Simulation summary

At the HSE06+D3 level, a sheet of HfZr2S3Se3 (R3) (3 layers) (remark: doubtful) shows an ionization energy of 6.5 eV.
At the r2SCAN meta-GGA level, a neutral Mn-on-Mg antisite (MnMg) (next to 10 Mg and 2 Mn) in Mg14MnBi (P-6m2, No. 187) (32-atom host supercell) (remark: doubtful) shows a net spin moment of the cell of 11.42 μB.
According to r2SCAN meta-GGA, a neutral Bi vacancy in Zr2BiO2 (I4/mmm) (25-atom cell) has a largest shift of a host atom of 0.090 Å.
At the HSE06 hybrid DFT level, the SnGe2 (001) surface (I41/amd, No. 141) (film thickness: 9.0 Å, termination: H) shows a calculated band gap of 1.1 eV.
According to DFT-LDA, the neutral Mo vacancy (VMo) (site 2 of 2) in MoN (P63/mmc, No. 194) (N-rich environment, 32 atoms per supercell) (remark: doubtful: it includes the strain energy of another functional's geometry) has a formation energy of -0.7 eV.
At the DFT (PBEsol) level, a (100) film of Ca2CuFeO3S (approximately 8 Å thick, with Mn on the outermost Fe sites) shows a work function of 3.6 eV.
At the DFT (PBEsol) level, the Ti2Rh3 (001) surface (I4/mmm, No. 139) (14.9 Å thick) shows a work function of 4.4 eV.
According to DFT (PBEsol), MgCdZnSe3 (P3m1, No. 156) (remark: without LO-TO splitting) has a highest zone-center phonon of 298 cm⁻¹.